Compound & Case & Functional & Remark & Segregation energy from a substitutional site in bulk Mo (negative if bound) (most stable site) [eV] \\
\hline
Ca at the Σ7 (321)/[$\bar{1}$11] symmetric tilt GB in bcc Mo & 0.93 nm² per solute atom & DFT-r2SCAN & this method missed its lab check & -1.78 \\
S at the Mo/TaN coincidence phase boundary, (110) plane of Mo against the Ta-terminated (0001) plane of WC-type TaN & one solute atom per 1.05 nm², with TaN strained 1.4% and -0.7% to fit a 15:14 surface-cell match at 0.4° rotation & DFT-PBEsol & not checked against measurements; an idealized interface, with no sites tried inside the TaN & -0.55 \\